When Cr2LiAsO6 in R3 is calculated with r²SCAN+U, the density is 5.00 g/cm³ and the energy above competing phases is 47 meV/atom.

We ran r2SCAN meta-GGA on D022 HfGa3 in I4/mmm and found that its net magnetic moment is 0.00 μB per atom.

We ran r2SCAN meta-GGA on K4Cu4Sn5Sb7 in P3m1 (no spin) and found that its density is 4.98 g/cm³, its cohesive energy is 2.89 eV/atom and its states at Fermi level is 0.189 per eV per atom.

We ran r2SCAN meta-GGA on Co4Tl3F13 in I4/mmm and found that its volume is 13.4 Å³ per atom.

When TiLaSbO in P4/nmm (non-spin-polarized) is calculated with r²SCAN+rVV10, the density is 6.29 g/cm³, the cohesive energy is 5.74 eV/atom and the states at Fermi level is 0.71 per eV per atom.

When SnIrEu2 in R3m is calculated with r2SCAN meta-GGA, the largest atomic moment is 6.87 μB, the magnetisation is 1.57 T, the size of the spin polarisation at Fermi level is 27 % and the lead of parallel spins over the best other order is 2 meV per magnetic atom.

When VLiRb2I6 in C2/m is calculated with r²SCAN+rVV10, the formation energy is -1.24 eV per atom.

We ran r²SCAN+U+rVV10 on MoCl5 in P-1 (remark: the magnetic order is undecided) and found that its largest atomic moment is 0.77 μB, its magnetisation is 0.08 T and its lead of parallel spins over the best other order is 0.0 meV per magnetic atom.